{"formula": "Hg2CdSe3", "sg": "Cc", "xc": "HSE06", "computed band gap Eg [eV]": 0.4}